Calculated properties

We ran HSE06 ΔSCF on r2SCAN+rVV10 geometries on a surface Al atom (bonded to 5 O; 1.5 Å below the adsorbate-free surface's top heavy atom) beside reacted SiMe3(OMe) (split into C3H9OSi (on Al and O) and CH3 (on Al)) on bare α-Al2O3(0001) (coverage 0.73 per nm²) (remark: its lab check passed, but had no case like this; other products may be lower) and found that its XPS chemical shift of Al 2p3/2 from the substrate component is 0.24 eV. We ran RPBE ΔSCF on r2SCAN+rVV10 geometries on a surface Al atom (bonded to 6 Ru and 4 Al, and to W of the adsorbate; 0.1 Å below the adsorbate-free surface's top heavy atom; one of 2 alike) beside reacted WCl5 (split into Cl3W (on Al and Ru) and 2 × Cl (on Al and Ru)) on bare RuAl (110) substrate (adsorbed at an areal density of 1.00/nm²) (remark: its lab check passed, but had no case like this; other products may be lower) and found that its XPS chemical shift of Al 2p3/2 from the substrate component is 0.30 eV. We ran PBEsol ΔSCF on r2SCAN+rVV10 geometries on an Al atom (bonded to 3 Cl, and to N of the surface) of intact adsorbed AlCl3 on bare cubic TaN(100), distorted (coverage 0.65 per nm²) (remark: not checked against measurements; the thin slab distorts; the surface is metastable, as it has a lower form; the slab is probably too thin, so it may be 0.4 eV off) and found that its shift in Al 2p3/2 core ionisation energy (binding energy plus adsorbate-free surface work function) relative to aluminum attached to 3 Cl in AlCl₃ gas is -3.79 eV. When a surface Al atom (bonded to 6 Ni and 2 Al, and to F and C of the adsorbate; 0.5 Å above the adsorbate-free surface's top heavy atom) beside reacted CF (split into C (on Al and Ni) and F (on Al)) on bare NiAl (110) substrate (adsorbed at an areal density of 1.08/nm²) is calculated with PBEsol ΔSCF on r2SCAN+rVV10 geometries (remark: its lab check passed, but had no case like this; other products may be lower), the XPS chemical shift of Al 2p3/2 from the substrate component is 0.37 eV. We ran r2SCAN ΔSCF on r2SCAN+rVV10 geometries on an Al atom (bonded to 3 Cl, and to O of the surface) of intact adsorbed AlCl3 on α-cristobalite-type SiO₂(101) with 4.9 CH₃/nm² attached to surface silicon atoms (adsorbed at an areal density of 0.61/nm²) (remark: not checked against measurements) and found that its Al 2p3/2 chemical shift referenced to the aluminum atom bonded to 3 Cl in the free AlCl₃ molecule is -2.41 eV, its initial-state contribution to the Al 2p3/2 core-level shift relative to Al bonded to 3 Cl in gas-phase AlCl₃ is -1.50 eV and its screening term in ΔEB(Al 2p3/2) relative to Al bound to 3 Cl in AlCl₃(g) is -0.91 eV. We ran RPBE ΔSCF on r2SCAN+rVV10 geometries on an Al atom (bonded to 3 C, and to 3 Mo of the surface) of intact adsorbed AlEt3 on bare Mo(110) surface (adsorbed at an areal density of 0.89/nm²) (remark: not checked against measurements; at best metastable, as a reacted form is lower) and found that its core-level Al 2p3/2 binding-energy shift (relative to Al bonded to 3 C in gaseous AlEt3, after adding the adsorbate-free surface's work function) is -2.36 eV. When a surface Al atom (bonded to 3 N, and to N of the adsorbate; 0.1 Å below the adsorbate-free surface's top heavy atom) beside intact adsorbed NF3 on bare AlN(10-10) (coverage 1.08 per nm²) is calculated with HSE06 ΔSCF on r2SCAN+rVV10 geometries (remark: its lab check passed, but had no case like this; at best metastable, as a reacted form is lower), the XPS chemical shift of Al 2p3/2 from the substrate component is 0.85 eV. When an Al atom (bonded to 3 C) of gaseous triethylaluminium (AlEt3) (single molecule in vacuum) is calculated with HSE06 ΔSCF on r2SCAN+rVV10 geometries (remark: its lab check passed, but lacked some of these elements), the Al 2p3/2 chemical shift referenced to the aluminum atom bonded to 3 Cl in the free AlCl₃ molecule is -3.76 eV. We ran RPBE ΔSCF on r2SCAN+rVV10 geometries on an Al atom (in C5H14AlO; bonded to O and 2 C, and to O of the surface) of reacted AlMe2(OiPr) (turned into C5H14AlO (with H from the slab, on O)) on (111)-oriented TiN with O on every N site of the next growth layer and H attached to one of every three such O atoms (adsorbed at an areal density of 1.08/nm²) (remark: not checked against measurements; an idealized termination; other products may be lower; the hole is probably overscreened in this small cell) and found that its core-level Al 2p3/2 binding-energy shift (relative to Al bonded to O and 2 C in gaseous AlMe2(OiPr), after adding the adsorbate-free surface's work function) is -1.92 eV. We ran HSE06 ΔSCF on r2SCAN+rVV10 geometries on an Al atom (in C4H10Al; bonded to 2 C, and to 2 Si of the surface) of reacted AlEt3 (split into C4H10Al (on Si) and C2H5 (on Si)) on pristine p(2×2)-reconstructed Si(100) with buckled dimers (adsorbed at an areal density of 0.85/nm²) (remark: not checked against measurements; other products may be lower) and found that its binding-energy shift of the Al 2p3/2 photoelectron peak relative to the Al site with 3 Al–C bonds in the gas-phase AlEt3 precursor is -1.77 eV. When an Al atom (in C4H10Al; bonded to 2 C, and to 2 O of the surface) of reacted AlEt3 (split into C4H10Al (on O) and C2H5 (on Ga)) on amorphous InGaZnO4 with 6.9 OH per nm² (coverage 0.86 per nm²) is calculated with r2SCAN ΔSCF on r2SCAN+rVV10 geometries (remark: not checked against measurements; one small patch, and a learned potential made the glass; the surface is metastable, as it has a lower form; other products may be lower), the binding-energy shift of the Al 2p3/2 photoelectron peak relative to the Al site with 3 Al–C bonds in the gas-phase AlEt3 precursor is -1.02 eV, the initial-state part of the Al 2p3/2 shift (relative to Al bonded to 3 C in gaseous AlEt3) is 0.07 eV and the final-state (screening) part of the Al 2p3/2 shift (relative to Al bonded to 3 C in gaseous AlEt3) is -1.09 eV.